{"formula": "near-interfacial V_O defect containing 2 added F atoms, a-Al2O3 on a-InGaZnO4", "case": "distance from interface 1 into the amorphous InGaZnO4: 1.5 Å", "xc": "r2SCAN", "remark": "one site in one model; a nearby site is lower; a lower state of another sort isn't counted; a lower structure may be missing; includes a wider rearrangement of the stack; not checked against measurements", "binding energy relative to 2 separated F interstitials 6.3 Å deep in amorphous InGaZnO4 (positive for binding), with the Fermi level at the a-InGaZnO4 CBM [eV]": 2.23}